Relaxed structures from a DFT study of Ga on Si's site at the C core of the Frank partial of vacancy type in SiC (P63mc)

They can include metastable forms and reference structures, such as a clean host or a free molecule. Learned potentials proposed many of the starting structures, and made any amorphous part.

The defect in the dipole's cell (C360GaSi359, charge -1), relaxed in r2SCAN:
720
Lattice="15.9459 -19.0004 0.0069 16.0182 19.0004 0.1043 0 0 12.3107" pbc="T T T"
Si 17.696 -13.538 0.041
C 17.71 -11.619 0.049
Si 15.938 -10.964 0.032
C 15.941 -9.071 0.037
Si 3.461 0.313 0.03
C 3.549 2.27 0.036
Si 21.257 -10.862 0.071
C 21.256 -8.977 0.067
Si 19.476 -8.421 0.059
Si 24.802 -8.038 0.072
C 19.49 -6.536 0.068
Si 15.996 -5.931 0.053
Si 21.244 -5.858 0.076
C 16.054 -4.062 0.074
C 21.262 -3.993 0.09
Si 12.586 -3.364 0.05
Si 17.812 -3.436 0.091
C 17.892 -1.563 0.123
C 12.747 -1.537 0.108
Si 11.043 -0.914 0.12
Si 16.154 -0.938 0.116
Si 21.365 -0.91 0.14
C 16.127 0.928 0.143
Si 14.388 1.541 0.132
C 8.956 2.833 0.116
Si 5.353 3.027 0.085
C 14.285 3.402 0.118
C 19.483 3.424 0.138
Si 10.715 3.726 0.115
Si 21.239 3.992 0.139
Si 16.023 4.055 0.122
C 5.341 4.958 0.06
C 10.676 5.59 0.101
Si 7.101 5.767 0.086
C 16.003 5.928 0.108
C 21.266 5.851 0.104
Si 12.447 6.365 0.102
Si 17.764 6.575 0.107
C 7.121 7.671 0.076
C 12.465 8.246 0.09
C 17.766 8.468 0.09
Si 10.657 8.679 0.084
Si 15.99 9.08 0.088
C 10.665 10.561 0.071
C 11.034 0.883 0.155
Si 9.216 0.971 0.215
Si 19.535 1.554 0.196
C 21.271 0.918 0.287
Si 8.008 -5.258 1.439
C 8.057 -3.383 1.358
Ga 6.128 0.45 1.446
C 25.251 0.464 1.358
C 16.753 -16.741 1.543
C 13.221 -14.039 1.531
C 9.726 -11.11 1.523
Si 13.283 -10.829 1.549
C 7.949 -8.405 1.497
Si 11.524 -8.168 1.531
C 11.548 -6.294 1.53
C 6.187 -5.673 1.488
Si 9.869 -3.077 1.539
C 2.623 -2.904 1.488
Si 4.458 -2.273 1.491
Si 24.232 -1.103 1.543
Si 0.746 0.331 1.52
Si 27.173 0.53 1.505
C 18.596 -14.172 1.584
Si 15.019 -13.484 1.553
Si 20.379 -13.464 1.612
C 15.038 -11.567 1.566
C 20.389 -11.546 1.609
Si 18.598 -10.974 1.592
C 18.599 -9.079 1.594
C 13.275 -8.942 1.553
C 23.927 -8.74 1.612
Si 16.833 -8.45 1.581
Si 22.122 -8.294 1.609
C 16.856 -6.564 1.592
C 22.125 -6.427 1.613
Si 18.619 -5.93 1.608
Si 13.36 -5.849 1.566
Si 23.872 -5.706 1.606
C 18.661 -4.059 1.627
C 13.434 -4.002 1.591
C 23.849 -3.887 1.601
Si 15.209 -3.426 1.615
Si 20.408 -3.399 1.635
Si 25.502 -2.976 1.6
C 29.105 -2.935 1.587
Si 13.587 -0.933 1.65
C 4.287 -0.378 1.557
C 30.86 -0.304 1.595
C 6.295 2.526 1.623
C 27.351 2.519 1.588
Si 2.635 2.901 1.569
Si 29.172 3.026 1.614
Si 8.005 3.334 1.647
Si 23.866 3.799 1.583
C 8.025 5.24 1.63
C 23.923 5.643 1.595
C 13.362 5.832 1.643
C 18.633 5.934 1.649
Si 25.744 5.997 1.614
Si 9.766 6.097 1.637
Si 15.117 6.533 1.644
Si 20.408 6.512 1.641
C 9.795 7.982 1.625
Si 7.979 8.382 1.616
C 15.121 8.42 1.63
C 20.414 8.393 1.623
Si 23.989 8.714 1.61
Si 13.327 8.937 1.627
Si 18.655 9.086 1.626
C 13.321 10.838 1.612
C 18.648 10.986 1.615
Si 11.513 11.296 1.608
Si 22.21 11.42 1.608
Si 16.862 11.638 1.612
C 11.499 13.212 1.598
C 16.846 13.556 1.601
Si 13.221 14.087 1.595
Si 18.648 14.186 1.601
Si 14.966 16.756 1.59
C 15.312 -1.561 1.65
C 20.502 -1.54 1.672
C 10.063 -1.248 1.669
Si 18.743 -0.935 1.669
C 13.573 0.913 1.67
C 18.694 0.93 1.722
Si 11.829 1.485 1.681
Si 16.956 1.561 1.687
C 11.666 3.303 1.655
C 16.887 3.438 1.665
C 22.081 3.361 1.683
Si 13.398 3.979 1.655
Si 18.632 4.058 1.672
C 8.825 -0.235 1.786
Si 22.161 1.517 1.866
C 7.509 -0.764 2.133
Si 24.469 1.276 2.841
Si 7.261 -2.493 2.866
C 14.019 -16.69 3.05
Si 8.859 -7.876 3.033
C 8.865 -5.996 2.998
Si 5.347 -4.917 3.027
C 5.388 -2.962 3.006
Si 15.851 -16.09 3.078
C 15.897 -14.163 3.094
Si 17.695 -13.537 3.118
Si 12.372 -13.302 3.069
C 17.71 -11.619 3.127
C 12.38 -11.392 3.083
Si 15.937 -10.964 3.109
Si 10.635 -10.583 3.065
C 15.941 -9.071 3.115
C 21.256 -8.977 3.145
C 10.611 -8.7 3.065
Si 14.185 -8.374 3.098
Si 19.476 -8.421 3.137
C 14.216 -6.499 3.107
C 19.49 -6.536 3.146
C 24.805 -6.167 3.145
Si 15.995 -5.931 3.13
Si 10.689 -5.61 3.065
Si 26.526 -5.269 3.144
C 10.764 -3.756 3.084
Si 12.588 -3.364 3.129
Si 22.998 -3.313 3.139
C 26.494 -3.341 3.138
Si 28.155 -2.335 3.121
C 23.161 -1.417 3.112
C 1.659 -0.309 3.068
C 28.041 -0.272 3.07
Si 3.506 0.322 3.089
Si 29.935 0.356 3.123
C 3.553 2.27 3.109
Si 5.36 3 3.147
C 24.685 3.092 3.103
Si 26.531 3.322 3.133
Si 23.066 6.327 3.143
C 23.071 8.196 3.148
C 10.665 10.561 3.149
C 21.31 10.848 3.149
Si 14.178 11.552 3.149
C 14.15 13.493 3.137
C 19.55 13.525 3.139
Si 15.935 14.192 3.138
C 15.897 16.12 3.13
Si 17.725 16.764 3.136
Si 21.257 -10.861 3.15
Si 24.802 -8.037 3.15
Si 21.244 -5.858 3.154
C 16.054 -4.062 3.153
C 21.262 -3.993 3.167
Si 17.812 -3.436 3.169
C 17.892 -1.563 3.202
C 12.755 -1.538 3.187
Si 11.054 -0.91 3.194
Si 16.153 -0.939 3.195
Si 21.365 -0.91 3.218
C 11.061 0.889 3.224
C 16.126 0.927 3.222
Si 14.387 1.541 3.212
C 8.966 2.843 3.188
C 14.284 3.402 3.197
C 19.483 3.424 3.215
Si 10.718 3.729 3.192
Si 21.239 3.992 3.216
Si 16.022 4.054 3.2
C 5.343 4.949 3.156
C 26.591 5.241 3.153
C 10.678 5.592 3.178
Si 7.099 5.765 3.164
C 16.003 5.928 3.186
C 21.266 5.851 3.182
Si 12.448 6.366 3.18
Si 17.764 6.575 3.185
C 7.12 7.671 3.156
C 12.465 8.247 3.168
C 17.766 8.468 3.168
Si 10.658 8.679 3.163
Si 21.32 8.96 3.158
Si 15.99 9.08 3.167
C 15.977 10.983 3.154
Si 19.55 11.603 3.151
Si 9.247 0.992 3.276
Si 19.535 1.554 3.274
C 21.271 0.918 3.365
C 8.068 -3.418 4.437
C 25.251 0.464 4.436
Si 8.013 -5.272 4.524
C 16.752 -16.739 4.62
C 13.221 -14.039 4.608
Si 15.019 -13.484 4.63
C 15.038 -11.568 4.644
C 9.726 -11.11 4.601
Si 13.283 -10.829 4.626
C 13.275 -8.942 4.631
C 7.95 -8.405 4.575
Si 11.525 -8.169 4.609
C 11.548 -6.295 4.609
Si 13.36 -5.849 4.644
C 6.188 -5.677 4.566
Si 9.867 -3.075 4.613
C 2.638 -2.88 4.565
Si 4.485 -2.266 4.556
Si 24.232 -1.103 4.621
C 4.408 -0.315 4.642
Si 0.74 0.333 4.591
Si 27.173 0.53 4.583
Si 2.634 2.902 4.639
C 18.595 -14.172 4.661
Si 20.375 -13.46 4.686
C 20.387 -11.544 4.688
Si 18.597 -10.973 4.67
C 18.599 -9.078 4.672
C 23.928 -8.741 4.69
Si 16.832 -8.45 4.659
Si 22.122 -8.294 4.687
C 16.856 -6.564 4.67
C 22.125 -6.427 4.691
Si 18.619 -5.931 4.686
Si 23.872 -5.706 4.684
C 18.661 -4.059 4.705
C 13.434 -4.002 4.67
C 23.849 -3.887 4.679
Si 15.208 -3.426 4.694
Si 20.408 -3.399 4.712
Si 25.502 -2.976 4.678
C 29.105 -2.935 4.665
C 15.311 -1.561 4.731
C 20.502 -1.54 4.749
C 10.054 -1.237 4.732
Si 13.585 -0.933 4.731
Si 18.744 -0.935 4.747
C 30.856 -0.303 4.672
C 6.288 2.41 4.697
C 27.351 2.519 4.666
Si 29.172 3.026 4.692
Si 8.011 3.31 4.721
C 11.665 3.302 4.735
C 16.887 3.438 4.743
Si 23.866 3.799 4.66
Si 13.397 3.979 4.734
Si 18.632 4.058 4.749
C 8.016 5.222 4.707
C 23.923 5.643 4.673
C 13.362 5.832 4.721
C 18.633 5.934 4.727
Si 25.745 5.997 4.692
Si 9.765 6.09 4.714
Si 15.117 6.533 4.722
Si 20.408 6.512 4.718
C 9.793 7.977 4.703
Si 7.979 8.381 4.694
C 15.12 8.42 4.708
C 20.415 8.393 4.701
Si 23.99 8.714 4.688
Si 13.327 8.937 4.705
Si 18.656 9.087 4.704
C 13.321 10.838 4.691
C 18.648 10.986 4.692
Si 11.513 11.296 4.686
Si 22.21 11.418 4.685
Si 16.865 11.641 4.69
C 11.499 13.212 4.676
C 16.852 13.564 4.678
Si 13.221 14.087 4.672
Si 18.657 14.195 4.677
Si 14.965 16.757 4.667
C 8.838 -0.182 4.792
C 13.571 0.913 4.753
C 18.695 0.93 4.8
Si 11.826 1.484 4.763
Si 16.956 1.561 4.766
C 22.081 3.361 4.76
C 7.476 -0.759 4.854
Si 22.161 1.517 4.944
Si 6.114 0.473 5.083
Si 7.256 -2.502 5.891
Si 24.468 1.276 5.919
C 14.02 -16.689 6.128
Si 12.372 -13.302 6.147
Si 10.635 -10.584 6.143
C 10.611 -8.702 6.143
Si 8.86 -7.88 6.114
C 8.867 -6.003 6.08
Si 10.688 -5.608 6.143
Si 5.347 -4.921 6.101
C 5.387 -2.962 6.075
C 1.651 -0.31 6.134
C 28.042 -0.272 6.149
Si 15.852 -16.089 6.155
C 15.897 -14.163 6.172
Si 17.695 -13.538 6.196
C 17.71 -11.62 6.204
C 12.38 -11.392 6.161
Si 15.937 -10.964 6.187
Si 21.257 -10.862 6.228
C 15.941 -9.071 6.193
C 21.256 -8.978 6.224
Si 14.186 -8.374 6.176
Si 19.476 -8.422 6.215
Si 24.802 -8.038 6.228
C 14.216 -6.5 6.185
C 19.49 -6.536 6.224
C 24.805 -6.167 6.223
Si 15.996 -5.932 6.209
Si 21.244 -5.858 6.231
Si 26.526 -5.269 6.221
C 16.054 -4.062 6.231
C 21.262 -3.993 6.245
C 10.761 -3.751 6.161
Si 12.585 -3.364 6.207
Si 17.812 -3.436 6.247
Si 22.998 -3.313 6.216
C 26.494 -3.34 6.216
Si 28.156 -2.334 6.199
C 23.161 -1.417 6.19
Si 3.468 0.324 6.169
Si 29.937 0.356 6.201
C 3.545 2.273 6.187
Si 5.348 3.016 6.228
C 24.684 3.092 6.181
Si 26.531 3.322 6.211
C 5.344 4.947 6.224
C 26.591 5.241 6.231
Si 7.101 5.761 6.241
Si 23.066 6.327 6.221
C 7.121 7.667 6.233
C 12.464 8.245 6.246
C 23.071 8.196 6.226
C 17.767 8.468 6.246
Si 10.656 8.677 6.24
Si 21.32 8.96 6.236
Si 15.99 9.081 6.244
C 10.665 10.56 6.227
C 21.31 10.848 6.227
C 15.978 10.984 6.231
Si 14.178 11.552 6.227
Si 19.55 11.603 6.228
C 14.151 13.493 6.214
C 19.55 13.526 6.217
Si 15.936 14.193 6.215
C 15.898 16.121 6.207
Si 17.725 16.762 6.212
C 17.892 -1.563 6.28
C 12.742 -1.536 6.266
Si 11.035 -0.912 6.272
Si 16.153 -0.938 6.274
Si 21.365 -0.91 6.296
C 11.037 0.884 6.304
C 16.127 0.927 6.3
Si 9.215 0.966 6.338
Si 14.388 1.541 6.291
C 8.956 2.832 6.267
C 14.284 3.402 6.275
C 19.483 3.424 6.293
Si 10.713 3.724 6.27
Si 21.239 3.992 6.294
Si 16.023 4.054 6.278
C 10.674 5.589 6.256
C 16.003 5.928 6.263
C 21.266 5.851 6.26
Si 12.446 6.364 6.257
Si 17.764 6.575 6.262
C 21.271 0.918 6.442
Si 19.535 1.554 6.352
C 8.06 -3.398 7.503
Si 6.113 0.436 7.499
C 25.251 0.464 7.513
C 6.187 -5.674 7.643
Si 8.01 -5.264 7.595
C 2.634 -2.885 7.641
Si 4.475 -2.269 7.633
C 16.753 -16.74 7.699
C 18.595 -14.173 7.74
C 13.221 -14.039 7.686
Si 15.018 -13.484 7.708
C 15.037 -11.567 7.721
C 9.726 -11.11 7.679
Si 18.598 -10.976 7.747
Si 13.283 -10.829 7.704
C 18.6 -9.08 7.749
C 13.275 -8.942 7.709
Si 16.833 -8.451 7.737
C 7.948 -8.407 7.654
Si 11.524 -8.168 7.687
C 16.857 -6.564 7.747
C 11.548 -6.294 7.687
Si 13.36 -5.849 7.722
C 13.433 -4.002 7.748
Si 9.861 -3.073 7.691
C 29.107 -2.934 7.743
Si 24.232 -1.102 7.698
C 4.368 -0.327 7.713
Si 0.75 0.334 7.674
Si 27.172 0.53 7.66
C 27.351 2.519 7.744
Si 2.632 2.903 7.723
Si 23.866 3.799 7.738
Si 13.222 14.087 7.75
Si 14.968 16.758 7.745
Si 20.378 -13.468 7.768
C 20.389 -11.55 7.765
C 23.927 -8.742 7.767
Si 22.123 -8.294 7.764
C 22.125 -6.427 7.769
Si 18.62 -5.931 7.763
Si 23.872 -5.706 7.762
C 18.661 -4.059 7.782
C 23.85 -3.887 7.757
Si 15.208 -3.425 7.771
Si 20.408 -3.399 7.79
Si 25.502 -2.975 7.756
C 15.307 -1.56 7.807
C 20.502 -1.54 7.827
C 10.027 -1.237 7.817
Si 13.581 -0.932 7.806
Si 18.744 -0.934 7.825
C 30.863 -0.303 7.75
C 13.567 0.913 7.828
Si 11.819 1.482 7.836
Si 16.956 1.562 7.844
C 6.276 2.419 7.782
Si 29.172 3.027 7.77
Si 8.003 3.306 7.8
C 11.663 3.301 7.812
C 16.887 3.438 7.82
C 22.081 3.361 7.838
Si 13.396 3.978 7.811
Si 18.633 4.058 7.827
C 8.015 5.219 7.785
C 23.923 5.643 7.751
C 13.361 5.831 7.798
C 18.633 5.934 7.804
Si 25.745 5.997 7.77
Si 9.763 6.089 7.792
Si 15.117 6.533 7.799
Si 20.408 6.512 7.796
C 9.793 7.976 7.781
Si 7.979 8.379 7.772
C 15.12 8.42 7.785
C 20.414 8.393 7.779
Si 23.989 8.713 7.766
Si 13.326 8.937 7.782
Si 18.656 9.087 7.781
C 13.321 10.838 7.768
C 18.648 10.986 7.769
Si 11.513 11.296 7.763
Si 22.21 11.419 7.763
Si 16.865 11.641 7.767
C 11.5 13.212 7.754
C 16.851 13.563 7.756
Si 18.655 14.192 7.754
C 8.79 -0.193 7.904
C 18.694 0.93 7.878
Si 22.161 1.517 8.022
C 7.417 -0.745 8.116
Si 7.231 -2.484 8.944
Si 24.469 1.276 8.997
C 14.02 -16.689 9.205
Si 15.851 -16.089 9.234
C 15.896 -14.163 9.249
Si 12.372 -13.302 9.224
C 12.38 -11.392 9.239
Si 10.635 -10.583 9.221
C 10.61 -8.7 9.221
Si 8.858 -7.876 9.19
C 8.864 -5.996 9.156
Si 10.687 -5.607 9.22
Si 5.343 -4.921 9.179
C 10.758 -3.75 9.238
C 5.379 -2.964 9.152
C 1.674 -0.307 9.217
C 28.041 -0.272 9.225
Si 17.694 -13.538 9.274
C 17.709 -11.62 9.282
Si 15.937 -10.964 9.265
Si 21.257 -10.862 9.304
C 15.941 -9.071 9.27
C 21.256 -8.977 9.3
Si 14.186 -8.374 9.253
Si 19.476 -8.422 9.292
Si 24.802 -8.038 9.305
C 14.216 -6.499 9.262
C 19.49 -6.536 9.301
C 24.805 -6.167 9.3
Si 15.996 -5.931 9.286
Si 21.244 -5.858 9.309
Si 26.526 -5.269 9.299
C 16.054 -4.062 9.308
C 21.262 -3.993 9.323
Si 12.584 -3.363 9.284
Si 17.812 -3.435 9.324
Si 22.998 -3.313 9.294
C 26.494 -3.34 9.293
Si 28.156 -2.335 9.276
C 12.738 -1.535 9.341
C 23.161 -1.417 9.267
Si 11.032 -0.91 9.345
Si 3.514 0.332 9.252
Si 29.935 0.356 9.277
C 3.55 2.271 9.268
C 8.958 2.836 9.347
Si 5.353 2.985 9.306
C 24.685 3.092 9.258
Si 26.531 3.322 9.288
Si 10.713 3.725 9.348
C 5.345 4.934 9.305
C 26.591 5.241 9.309
C 10.675 5.589 9.334
Si 7.099 5.757 9.32
C 16.002 5.928 9.341
C 21.266 5.851 9.338
Si 23.066 6.327 9.299
Si 12.446 6.365 9.335
Si 17.763 6.575 9.34
C 7.12 7.665 9.311
C 12.464 8.245 9.323
C 23.071 8.196 9.304
C 17.766 8.468 9.323
Si 10.657 8.677 9.318
Si 21.32 8.96 9.314
Si 15.99 9.081 9.322
C 10.665 10.56 9.304
C 21.309 10.848 9.304
C 15.978 10.984 9.309
Si 14.178 11.552 9.304
Si 19.549 11.603 9.306
C 14.152 13.494 9.291
C 19.548 13.525 9.294
Si 15.937 14.194 9.293
C 15.901 16.122 9.285
Si 17.73 16.766 9.292
C 17.892 -1.563 9.357
Si 16.152 -0.938 9.35
Si 21.365 -0.91 9.373
C 11.039 0.887 9.38
C 16.124 0.928 9.377
Si 9.221 0.978 9.417
Si 14.383 1.541 9.367
Si 19.536 1.554 9.429
C 14.283 3.402 9.352
C 19.483 3.424 9.371
Si 21.239 3.992 9.372
Si 16.022 4.054 9.356
C 21.271 0.919 9.52
C 8.054 -3.391 10.571
C 25.251 0.464 10.591
C 7.948 -8.405 10.731
C 6.185 -5.673 10.721
Si 8.006 -5.262 10.67
C 2.638 -2.882 10.721
Si 4.482 -2.27 10.712
Si 0.742 0.332 10.745
Si 27.173 0.53 10.738
C 16.753 -16.74 10.775
C 18.595 -14.172 10.816
C 13.221 -14.039 10.764
Si 15.019 -13.484 10.786
Si 20.375 -13.461 10.838
C 15.037 -11.567 10.799
C 20.387 -11.544 10.838
C 9.726 -11.11 10.756
Si 18.597 -10.973 10.824
Si 13.283 -10.829 10.782
C 18.599 -9.078 10.827
C 13.275 -8.942 10.786
C 23.928 -8.741 10.844
Si 16.832 -8.45 10.814
Si 22.122 -8.294 10.841
Si 11.524 -8.168 10.764
C 16.857 -6.564 10.825
C 22.125 -6.428 10.846
C 11.548 -6.294 10.763
Si 18.62 -5.931 10.841
Si 13.36 -5.849 10.799
Si 23.872 -5.707 10.839
C 13.433 -4.002 10.824
C 23.85 -3.887 10.834
Si 15.208 -3.425 10.848
Si 9.861 -3.073 10.768
Si 25.502 -2.976 10.833
C 29.105 -2.935 10.82
Si 24.232 -1.102 10.776
C 4.405 -0.32 10.799
C 30.858 -0.303 10.823
C 27.351 2.519 10.822
Si 2.634 2.902 10.803
Si 29.172 3.026 10.848
Si 23.866 3.799 10.816
C 23.923 5.643 10.828
Si 25.745 5.997 10.847
Si 7.979 8.381 10.848
Si 23.989 8.714 10.843
C 13.321 10.838 10.845
C 18.648 10.986 10.847
Si 11.513 11.296 10.841
Si 22.209 11.419 10.841
Si 16.865 11.641 10.845
C 11.499 13.212 10.831
C 16.851 13.563 10.834
Si 13.221 14.087 10.827
Si 18.656 14.193 10.833
Si 14.966 16.757 10.822
C 18.661 -4.059 10.859
Si 20.408 -3.399 10.868
C 15.307 -1.56 10.883
C 20.502 -1.54 10.904
C 10.041 -1.237 10.901
Si 13.581 -0.932 10.882
Si 18.744 -0.934 10.902
C 13.563 0.913 10.907
Si 11.815 1.482 10.917
Si 16.957 1.562 10.92
C 6.286 2.406 10.851
Si 8.011 3.307 10.879
C 11.662 3.3 10.89
C 16.888 3.438 10.897
C 22.081 3.361 10.916
Si 13.396 3.978 10.889
Si 18.633 4.058 10.904
C 8.015 5.219 10.864
C 13.361 5.831 10.876
C 18.633 5.934 10.882
Si 9.764 6.09 10.87
Si 15.117 6.533 10.877
Si 20.408 6.512 10.874
C 9.793 7.977 10.859
C 15.12 8.42 10.863
C 20.414 8.394 10.856
Si 13.326 8.937 10.859
Si 18.655 9.086 10.859
C 8.827 -0.195 10.97
C 18.695 0.93 10.955
Si 22.161 1.517 11.099
C 7.474 -0.718 11.185
Si 6.09 0.484 11.225
Si 7.244 -2.546 12.047
Si 24.469 1.276 12.074
C 8.864 -5.994 12.231
C 5.381 -2.965 12.235
C 14.02 -16.69 12.283
Si 15.852 -16.09 12.312
C 15.897 -14.163 12.327
Si 12.372 -13.302 12.302
C 12.38 -11.392 12.316
Si 10.635 -10.582 12.298
C 10.61 -8.7 12.298
Si 14.186 -8.374 12.331
Si 8.858 -7.875 12.267
C 14.216 -6.499 12.339
Si 10.688 -5.608 12.296
Si 5.341 -4.926 12.26
C 10.76 -3.752 12.314
C 23.161 -1.417 12.345
C 1.64 -0.314 12.283
C 28.042 -0.272 12.303
C 24.685 3.092 12.336
C 24.805 -6.167 12.378
Si 26.526 -5.269 12.376
Si 22.998 -3.313 12.372
C 26.494 -3.341 12.371
Si 28.156 -2.335 12.354
Si 29.937 0.356 12.355
Si 26.531 3.322 12.366
C 26.591 5.242 12.386
Si 23.066 6.327 12.377
C 23.071 8.196 12.381
Si 21.32 8.96 12.392
C 21.309 10.849 12.382
C 15.977 10.983 12.386
Si 14.177 11.551 12.382
Si 19.549 11.601 12.384
C 14.15 13.492 12.369
C 19.547 13.523 12.373
Si 15.934 14.191 12.371
C 15.896 16.118 12.362
Si 17.722 16.759 12.371
